Calculated properties

compound & symmetry & system & functional & remark & result \\
\hline
the reaction NH2NH* → NHNH* + H* on Ni(111) & - & - & rev-vdW-DF2 & this method missed its lab check & forward activation barrier from the adsorbed reactant 1.26 eV \\
isolated system of one neutral argon atom and one neutral indium atom & - & lowest electronic state found, relative to the separate atoms & scalar-relativistic r²SCAN & not checked against measurements & interatomic potential energy U(r) at r = 1.2 Å 66.56 eV; interatomic potential energy U(r) at r = 1.3 Å 46.21 eV; interatomic potential energy U(r) at r = 1.4 Å 32.08 eV; interatomic potential energy U(r) at r = 1.5 Å 22.28 eV; interatomic potential energy U(r) at r = 1.6 Å 15.49 eV; interatomic potential energy U(r) at r = 1.8 Å 7.559 eV \\
gas-phase reaction HfCl4 + SiH(OSiH3)3 → HfHCl3 + SiCl(OSiH3)3 & - & second reactant: a molecular model of a hydride; surface modeled: silica & transition-state theory with Eckart tunneling on ωB97M-V//ωB97X-D3(BJ) & not checked against measurements; another of the model's groups binds in the highest saddle, which may lie too low & log10 of the fraction of collisions leading to reaction at 100 °C (high-pressure limit) -14.8; log10 of the fraction of collisions leading to reaction at 200 °C (high-pressure limit) -13.0; log10 of the fraction of collisions leading to reaction at 300 °C (high-pressure limit) -11.9; log10 of the fraction of collisions leading to reaction at 400 °C (high-pressure limit) -11.0 \\
beta-silicon nitride & P6₃/m & N vacancy defect, charge +3, on the N site with 3 Si at 1.73 Å, atom: N with 3 Si at 1.66 to 1.77 Å, 2.8 Å from the defect & r²SCAN ΔSCF & such values missed their lab check & N 1s core-level shift relative to the same site in the perfect crystal 2.15 eV; N 1s core-level binding energy shift relative to the average over N sites in the perfect crystal 2.25 eV; initial-state component of the nitrogen 1s XPS chemical shift, referenced to the same crystallographic site in the defect-free host 2.26 eV; final-state contribution to the N 1s core-level shift relative to the same site in the perfect crystal -0.11 eV \\
gas-phase reaction CH2CHNCH2 → CH2CNCH2 + H & - & - & a collision-limit estimate on r²SCAN-D4//PBE0-D3(BJ) with Lindemann falloff & not checked against measurements & log10 of the upper-bound rate coefficient in s⁻¹ (300 °C, 100 Pa N₂ buffer gas) -16.0 \\
polar orthorhombic (Pca21) Hf0.5Zr0.5O2 with N on 1.56% of the anion sites and F on 1.56% of the anion sites & - & stress-free, one quasi-random Hf16Zr16O62NF cell, single domain, axis 1 the long one and 3 along the polarization as counted from fluorite & r²SCAN & not checked against measurements & d33 piezoelectric coefficient -1.4 pm/V; d31 piezoelectric coefficient -3.6 pm/V; d32 piezoelectric coefficient -2.3 pm/V; d15 piezoelectric coefficient -3.4 pm/V; d24 piezoelectric coefficient 7.2 pm/V; film piezoelectric modulus d33,f under substrate clamping, along c -3.10 pm/V \\
scission of CH₃NHCH₂* into CH₃NHCH* and H* on Si-terminated MnP-type RhSi(011) (cell axes ordered b < a < c) & - & - & rev-vdW-DF2 & not checked against measurements & reaction energy with each species adsorbed separately 0.34 eV \\
baddeleyite-type hafnium oxide & - & Hf-site In next to an O vacancy defect, charge +2, spin 1/2, on the O site with 3 Hf at a mean 2.08 Å, about C1 symmetry, nucleus: Hf with 7 O at 2.04 to 2.27 Å, 2.27 Å from the atom with the most spin & HSE06 & - & Voronoi spin population of the atom -0.013 electrons; l = 1 component of the spin population in the atom's PAW sphere -0.001 electrons; N_d↑ − N_d↓ in the atom's PAW sphere -0.012 electrons \\